Calculated properties

Q: What does r²SCAN give for monoclinic NiInC (#6)?
A: The maximum local magnetic moment is 1.19 μ_B and the min(E_non-FM) − E_FM is -8 meV per magnetic atom.

Task: estimate the r²SCAN result for orthorhombic Ba₂MoSnAs₄ (#58).
Answer: net magnetic moment μ 0.0 μB/atom